| Formula | Space group | Case | Method | Remark | Result |
|---|---|---|---|---|---|
| ordered Si₃.₅Ge₁.₅C₂ | R3, #146 | - | PET-OMat-S (machine-learned potential) | - | second-order elastic constant C44 83.50 GPa; isotropic Poisson ratio (VRH) 0.196; empirically predicted hardness H_V 14.49 GPa |
| Sc₃ZnN(101̄0) surface | R3̄c, #167 | 5.3 Å film | PET-OMAD-S+D3(BJ) (machine-learned potential) | - | surface formation energy 2.2 J m-2 |
| ZrTiSnS₆ | - | neutral tin vacancy (V(Sn)) in a sheet, 36-atom cell | PBEsol | - | E_vac − E_VBM 6.3 eV |
| Ni₂InSn₂ | Pmmn, #59 | - | r2SCAN+rVV10 | - | ΔE_f -0.1 eV per atom |
| Ti₃NbFe₂(110) surface | P4/mmm, #123 | 4.1 Å film | MGGAC | - | near-Fermi-level density of states (DOS, window half-width ≈ 0.2 eV) 0.936 states/eV per atom |
| ZnCN₂ (zinc cyanamide) | R3̄m, #166 | neutral zinc vacancy (V(Zn)), 32-atom cell, from the pure elements | SevenNet-0 (machine-learned potential) | - | formation enthalpy 3.1 eV |
| Nb₂SC MAX phase(112̄0) surface | - | 8.2 Å film | r²SCAN | - | surface formation energy 2.1 J m-2 |
| Ba₅Nb₄O₁₅ | P3̄m1, #164 | ruthenium replacing niobium (Ru(Nb)) (6-fold site), 1 in 4 | HSE06 | - | theoretical energy gap between occupied and unoccupied states 2.399 eV; total spin magnetic moment of the cell 3 μB; maximum local spin moment 2.079 μB |
| Ti₃Ru₃Ni₂Al₂(010) surface | Amm2, #38 | 4.1 Å film | r²SCAN | - | near-Fermi-level density of states (DOS, window half-width ≈ 0.2 eV) 0.653 states/eV per atom |
| TaIr₈ | I4/mmm, #139 | - | PBEsol | - | cell volume per atom 14 Å3/atom |
| CaPd3Si2 | Imm2 | Hf substituting for Ca (site 2 of 2), 1 in 6 | PBEsol | - | near-Fermi-level density of states (DOS, window half-width ≈ 0.4 eV) 0.430 states/eV per atom |
| Ba₃Ir₄In₄ | I4̄2m, #121 | neutral indium-on-iridium antisite defect (In(Ir)), 33-atom cell | r²SCAN | - | mean radial displacement of the defect's first coordination shell (positive outward) 0.107 angstrom; maximum displacement of a host atom from its unrelaxed position 0.197 angstrom |
| GdMn₂Si₂(100) surface | I4/mmm, #139 | 5.8 Å film | PBEsol | - | near-Fermi-level density of states (DOS, window half-width ≈ 0.2 eV) 0.928 states/eV per atom; spin polarisation near the Fermi level -28.16 %; maximum local spin moment 6.876 μB |
| LiVOsSn | F4̄3m, #216 | - | PET-MAD-S 1.6+D3(BJ) (machine-learned potential) | - | cell volume per atom 15 Å3/atom |
| WPt₂Ge₃(010) surface | Pmc2₁, #26 | 9.3 Å film | PBEsol | - | near-Fermi-level density of states (DOS, window half-width ≈ 0.2 eV) 0.676 states/eV per atom |
| Sc₂AsTe(101̄0) surface | R3̄m, #166 | 11.3 Å film | r²SCAN | - | avg. NN distance r_NN 2.682 angstrom; distance between the top and bottom atomic planes of the slab 10.71 angstrom; closest atom–atom distance 2.532 angstrom |
| SrPdSi₂Ge | C2, #5 | - | TPSS | - | near-Fermi-level density of states (DOS, window half-width ≈ 0.4 eV) 0.330 states/eV per atom |
| LiMgBN₂(100) surface | I4̄m2, #119 | 7.6 Å film | HSEsol | - | CBM depth below vacuum 2.0 eV |
| Pd3AsSe | C2/m | - | HSEsol | - | near-Fermi-level density of states (DOS, window half-width ≈ 0.2 eV) 0.444 states/eV per atom |
| HfTa₃V₄C₈ | Pm, #6 | neutral hafnium-on-tantalum antisite defect (Hf(Ta)) (site 1 of 3), 32-atom cell, from the pure elements | HSE06 | doubtful: it includes the strain energy of another functional's geometry | formation enthalpy -0.5 eV |
| ordered Zr₀.₅Ti₀.₅N(001) surface | I4₁/amd, #141 | 8.8 Å film | HSE06 | - | near-Fermi-level density of states (DOS, window half-width ≈ 0.2 eV) 0.383 states/eV per atom |
| Si₇C(100) surface | I4̄2m, #121 | 5.2 Å film | PBEsol | - | surface formation energy 1.5 J m-2 |
| Ti₄NiPt₃Ge₄ | P4̄3m, #215 | - | SevenNet-0 (machine-learned potential) | - | ΔE_f -0.8 eV per atom |
| MgSe2 | C2/m | - | PBEsol | - | cell volume per atom 24 Å3/atom |
| Nb₁₂Pd₃In | Pmmm, #47 | - | PBEsol | - | near-Fermi-level density of states (DOS, window half-width ≈ 0.4 eV) 1.083 states/eV per atom |
| Ni3Si4 | C2/m | (010) surface, 7.2 Å film | MS1 | doubtful: it includes the strain energy of another functional's geometry | surface formation energy 1.9 J m-2 |
| Fe4CoSi | P4/mmm | - | r2SCAN+rVV10 | - | ΔE_f -0.2 eV per atom |
| AuInTe₂ | Pccm, #49 | 2D sheet, 2 layers | HSE06+D3 | - | E_vac − E_VBM 6.0 eV |
| PbO₂ (lead dioxide) | Pnma, #62 | cadmium replacing lead (Cd(Pb)), 12.5% Cd | r²SCAN | - | near-Fermi-level density of states (DOS, window half-width ≈ 0.4 eV) 0.795 states/eV per atom |
| IrPtSn₄(101) surface | P4/mmm, #123 | 3.7 Å film | HSE06 | - | theoretical E_g 0.0 eV |
| Rh2Pd7 | P-31m | (10-10) surface, 16.3 Å film | r²SCAN | - | avg. NN distance r_NN 2.674 angstrom; distance between the top and bottom atomic planes of the slab 15.07 angstrom; closest atom–atom distance 2.512 angstrom |
| Ba₂Au | I4/mcm, #140 | - | r2SCAN+rVV10 | - | ΔE_f -0.5 eV per atom |